formula & space group & system & theory & remark & result \\
\hline
Pd12Fe2ZnMg & I4/mmm & - & SevenNet-l3i5 (machine-learned potential) & - & formation energy -0.26 eV/atom \\
Mo2WGe3Si3 & Cm & point defect Mn_{Mo} (next to 6 Ge and 4 Si), 1 of 6 replaced & MS-PBEl & doubtful: it includes the strain energy of another functional's geometry & substitution energy 1.11 eV \\
(100)-oriented Ga3In2As2Sb3 surface & Imm2 & 8.6 Å thick layer & HISS & doubtful: it includes the strain energy of another functional's geometry & surface energy 0.56 J/m2 \\
CdV2Br6 & C2/m & - & rev-vdW-DF2 & - & net magnetic moment 0.67 μB/atom \\